DFT results

Tl3Sc2InSe6 (C2/m, monoclinic) by r²SCAN+rVV10 => Sc–Se nearest-neighbor distance 2.73 angstrom, In–Se nearest-neighbor distance 2.77 angstrom, Tl–Se nearest-neighbor distance 3.24 angstrom